Task: estimate the RPBE//rev-vdW-DF2 result for the reaction Hf(CH3O)(MeCp)2(NH)* + H* → Hf(MeCp)2(NH)* + CH3OH* on Hf/N-terminated HfN(100) (remark: a much lower path may exist; only an estimate, as no saddle converged).
Answer: activation barrier from the separately adsorbed reactants 2.01 eV